Crystal	Space group	System	Method	Remark	Result
Pt3Si	C2/m	Pb_Si center, 1 in 8	r2SCAN meta-GGA	-	near-Fermi-level density of states (DOS, window half-width ≈ 0.4 eV) 0.322 states/eV per atom
β-Ti3Au	Pm-3n	-	HSE12s	-	near-Fermi-level density of states (DOS, window half-width ≈ 0.4 eV) 0.696 states/eV per atom
Fe3CoNi12	P4/mmm	Cu_Ni center (site 1 of 5), 4.17% Cu	r2SCAN meta-GGA	-	near-Fermi-level density of states (DOS, window half-width ≈ 0.4 eV) 0.731 states/eV per atom; spin polarization around the Fermi energy -63.62 %; total spin magnetic moment of the cell 39.08 μB; maximum local spin moment 3.197 μB
Ti5Cu3Al2	P3m1	neutral Al-on-Cu antisite (site 2 of 3), 40-atom cell	r2SCAN meta-GGA	-	near-Fermi-level density of states (DOS, window half-width ≈ 0.4 eV) 0.755 states/eV per atom
CuSe	Cmcm	-	MS-PBEl	-	near-Fermi-level density of states (DOS, window half-width ≈ 0.4 eV) 0.419 states/eV per atom
HfZr2NbZn8	Cm	Hf_Zn^{×} center (site 3 of 4), 36-atom cell	r2SCAN+rVV10	-	near-Fermi-level density of states (DOS, window half-width ≈ 0.4 eV) 0.802 states/eV per atom
fluorite-type CoSi2	Fm-3m	Cd_Si center, 25% Cd	HSE06 hybrid DFT	-	near-Fermi-level density of states (DOS, window half-width ≈ 0.4 eV) 0.418 states/eV per atom
Nb3Au2	I4/mmm	Pt_Nb center (next to 2 Au and 12 Nb), 1 in 15	DFT-LDA	-	near-Fermi-level density of states (DOS, window half-width ≈ 0.4 eV) 0.733 states/eV per atom
Sc2PtPd	P4/mmm	V_Pd^{×} center, 32-atom cell	r2SCAN+SOC	-	near-Fermi-level density of states (DOS, window half-width ≈ 0.4 eV) 0.609 states/eV per atom
RuRh4Pt7	P-3m1	-	HSEsol+SOC	-	near-Fermi-level density of states (DOS, window half-width ≈ 0.4 eV) 1.037 states/eV per atom
SrPtCuGa2	Cmme	Sn substituting for Ga (5-fold site), 1 in 12	DFT (PBEsol)	-	near-Fermi-level density of states (DOS, window half-width ≈ 0.4 eV) 0.477 states/eV per atom
Ba4Zn3Ge	Pmm2	Sn substituting for Ge, 1 in 4	vdW-DF2	-	near-Fermi-level density of states (DOS, window half-width ≈ 0.4 eV) 0.940 states/eV per atom
Ti2CoNiPt4Al4	Cm	-	r2SCAN+rVV10	doubtful: the average over energy may be far from the value at the Fermi level itself, and can even change the other way	near-Fermi-level density of states (DOS, window half-width ≈ 0.4 eV) 0.649 states/eV per atom
ScTiPd2	P4/mmm	-	r2SCAN meta-GGA	-	near-Fermi-level density of states (DOS, window half-width ≈ 0.4 eV) 1.034 states/eV per atom
WTi2IrO8	Cmm2	V_O^{×} center (site 4 of 4), 24-atom cell	DFT (PBEsol)	doubtful: the cell isn't fully relaxed	near-Fermi-level density of states (DOS, window half-width ≈ 0.4 eV) 0.176 states/eV per atom
ordered Hf0.5Zr0.5In0.5Al0.5	P4mm	-	HSE06 hybrid DFT	-	near-Fermi-level density of states (DOS, window half-width ≈ 0.4 eV) 0.532 states/eV per atom
TaMn4Rh	F-43m	Ti_Mn center, 1 in 16	HSE06 hybrid DFT	doubtful: the average over energy may be far from the value at the Fermi level itself, and can even change the other way	near-Fermi-level density of states (DOS, window half-width ≈ 0.4 eV) 0.582 states/eV per atom
rock-salt ScSe	-	Li_Sc center, 1 in 16	r2SCAN meta-GGA	-	near-Fermi-level density of states (DOS, window half-width ≈ 0.4 eV) 0.566 states/eV per atom
FeB-type TiB	-	-	r2SCAN-L	-	near-Fermi-level density of states (DOS, window half-width ≈ 0.4 eV) 0.526 states/eV per atom
Zr5Ge3	Fmmm	-	r2SCAN meta-GGA	-	near-Fermi-level density of states (DOS, window half-width ≈ 0.4 eV) 0.857 states/eV per atom
Ti4GaGe7	C2	Pb_Ge center (site 1 of 5), 1 in 28	DFT-LDA	-	near-Fermi-level density of states (DOS, window half-width ≈ 0.4 eV) 0.316 states/eV per atom
Pt5Ag	Pm	-	r2SCAN meta-GGA	-	near-Fermi-level density of states (DOS, window half-width ≈ 0.4 eV) 1.328 states/eV per atom
PtPd3	P-6m2	-	HSE12s	-	near-Fermi-level density of states (DOS, window half-width ≈ 0.4 eV) 1.258 states/eV per atom
Sc4P3Te	P63/mmc	Te_i^{×} center, 48-atom cell	DFT-LDA	-	near-Fermi-level density of states (DOS, window half-width ≈ 0.4 eV) 0.308 states/eV per atom
Zr3ZnIn2	P4/mmm	V_Zn^{×} center, 24-atom cell	HSE12s	-	near-Fermi-level density of states (DOS, window half-width ≈ 0.4 eV) 0.605 states/eV per atom
L21 TiCo2Al	-	Nb_Al center, 1 in 8	DFT (PBEsol)	-	near-Fermi-level density of states (DOS, window half-width ≈ 0.4 eV) 0.650 states/eV per atom; spin polarization around the Fermi energy 31.69 %; total spin magnetic moment of the cell 9.698 μB; maximum local spin moment 0.700 μB
Sc2C	P-3m1	-	MS1	-	near-Fermi-level density of states (DOS, window half-width ≈ 0.4 eV) 0.720 states/eV per atom
Ba2IrAgN	P4/mmm	V_Ir^{×} center, 30-atom cell	r2SCAN+SOC	-	near-Fermi-level density of states (DOS, window half-width ≈ 0.4 eV) 0.448 states/eV per atom
La8Ge5Te	I-4	V_Ge^{×} center (site 2 of 2), 28-atom cell	r2SCAN meta-GGA	-	near-Fermi-level density of states (DOS, window half-width ≈ 0.4 eV) 0.825 states/eV per atom
In6GaN2As5	R3m	-	WC	-	near-Fermi-level density of states (DOS, window half-width ≈ 0.4 eV) 0.113 states/eV per atom
Ta5Nb5C2N3	P3m1	-	rMGGAC	-	near-Fermi-level density of states (DOS, window half-width ≈ 0.4 eV) 0.384 states/eV per atom
Pd7SnSb2	I4/mmm	neutral Pd vacancy (8-fold site), 30-atom cell	DFT (PBEsol)	-	near-Fermi-level density of states (DOS, window half-width ≈ 0.4 eV) 0.357 states/eV per atom